Computed values

We ran DFT-r2SCAN on the (10-10) facet of kotulskite (PdTe) (3.6 Å thick layer) and found that its DOS near EF (about ±0.2 eV) is 0.591 states/eV per atom.